Calculated properties

Within DFT (r2SCAN), Ta_Al substitution at the Σ3 (111)[1-10] STGB in CsCl-type RuAl (solute concentration per unit boundary area: 1.62 nm⁻²) (remark: the solute's site lies off the boundary plane) is found to have a minimum Ta-Ru distance of 2.57 Å, a minimum Ta-Al distance of 3.03 Å, a tantalum solute charge by Bader partitioning of 1.38 e and an expansion normal to the boundary relative to the clean boundary of 0.05 Å.